Calculated properties

LDA run on Ge2Sb2Se5 (space group #164) (remark: doubtful: the gap is so narrow that the bands may be inverted) finished: hole mass (harmonic mean over directions) = 0.192 m_e
PET-OMat-S+D3(BJ) (machine-learned potential) run on MgZn5S6 (space group #8), neutral S vacancy (site 4 of 6), 36-atom cell, from the pure elements finished: formation energy = 3.91 eV
PBEsol run on Ge2Sn (space group #164), neutral Ge vacancy (next to 4 Ge), 24-atom cell finished: density of states within about 0.4 eV of the Fermi level = 0.324 states/eV per atom
r²SCAN run on CsSrGa4H4 (space group #10), neutral H vacancy (site 2 of 2), 40-atom cell, from the pure elements finished: formation energy = 0.80 eV